First-principles data

When La5Si3O (space group I4/mcm, no. 140) is calculated with DFT (r2SCAN), the formation energy is -1.26 eV atom⁻¹. We ran DFT (r2SCAN) on Cs2Pt (space group P63/mmc) (no spin) and found that its volume per atom is 38.0 Å^3/atom. We ran DFT (r2SCAN) on Sr6C (space group C2/m, no. 12) and found that its formation energy is -0.01 eV atom⁻¹. When CaSc2O4 (space group Fd-3m, no. 227) is calculated with DFT (r2SCAN), the formation energy is -3.67 eV atom⁻¹.